V substituting for Sn in stannite Cu2HgSnSe4 (space group I-42m) (1 in 5) was studied in DFT (r2SCAN), where its total magnetization of the cell equals 1.068 μ_B and its maximum spin magnetic moment on a single atom equals 1.563 μ_B. Within r²SCAN+rVV10, Cu substituting for Sn in ilmenite-type ZnSnO3 (space group R-3) (1 in 8) is found to have a total magnetization of the cell of 1 μ_B and a maximum spin magnetic moment on a single atom of 0.609 μ_B. Gd substituting for Y in A-type Y2O3 (space group P-3m1) (1 in 18) was studied in PBEsol+SOC, where its total magnetization of the cell equals 6.954 μ_B, its maximum spin magnetic moment on a single atom equals 6.729 μ_B and its maximum absolute local orbital moment equals 0.016 μ_B. S substituting for O (2-fold site) in MnHfAs2O8 (space group I-4m2) (1 in 24) was studied in DFT-PBEsol (remark: not the ground state), where its total magnetization of the cell equals 15 μ_B and its maximum spin magnetic moment on a single atom equals 4.339 μ_B. Zn on the vanadium site in Sr3V2O8 (strontium orthovanadate) (space group R-3m) (1 of 4 replaced) was studied in DFT (r2SCAN), where its total magnetization of the cell equals 3 μ_B and its maximum spin magnetic moment on a single atom equals 0.647 μ_B. Within hybrid DFT (HSE06), a neutral Ga monovacancy (site 1 of 2) in In5Ga2PSb6 (space group Cm) (supercell of 42 atoms) (remark: doubtful) is found to have a total magnetization of the cell of 0.500 μ_B and a maximum spin magnetic moment on a single atom of 0.035 μ_B. Au on the Mn site in KMnCO3F (space group P-6c2) (1 of 6 replaced) was studied in vdW-DF-C09 (remark: not the ground state), where its total magnetization of the cell equals 24 μ_B and its maximum spin magnetic moment on a single atom equals 4.578 μ_B. Ru on the Li site in ferroelectric lithium tantalate (space group R3c) (1 of 8 replaced) was studied in hybrid DFT (HSE06) (remark: doubtful), where its total magnetization of the cell equals 0.250 μ_B and its maximum spin magnetic moment on a single atom equals 0.038 μ_B.